DFT results

YTiTa2O8 [P2] by PBEsol → ΔH<sub>f</sub> -3.11 eV/atom